Simulation summary

Within PBEsol, a Pb substitutional on Ge (PbGe) in full-Heusler Co₂FeGe (25% Pb) is found to have an average DOS within approximately ±0.4 eV of the Fermi level of 1.103 states/eV per atom, a DOS spin polarization near EF of -64.70 %, a total spin moment ms of the cell of 21.08 μB and a maximum atom-resolved spin moment of 2.778 μB.
SrRuIr2Ga4 (R-3m) was studied in r2SCAN, where its average DOS within approximately ±0.4 eV of the Fermi level equals 0.366 states/eV per atom.